Simulation summary

- nitrogen vacancy (V_N) in the vicinity of the Al2O3/Al0.25Ga0.75N(0001) interface, depth 3.5 Å in Al0.25Ga0.75N, interface 2 = N-polar (000-1) Al0.25Ga0.75N meeting Al2O3, 4 Ga nearest neighbours: HSE (remark: one site in one model; a metastable level; this method missed its lab check; includes rebonding) optical (vertical) defect level for charge +2 → +1, referenced to the valence band edge of Al0.25Ga0.75N 1.96 eV, Franck-Condon relaxation energy in charge state +1 after the vertical transition from +2 1.05 eV, optical (vertical) defect level for charge +1 → +2, referenced to the valence band edge of Al0.25Ga0.75N -0.12 eV, Franck-Condon relaxation energy in charge state +2 after the vertical transition from +1 1.02 eV, 1D configuration coordinate offset ΔQ, charge states +2/+1 4.4 amu^½ Å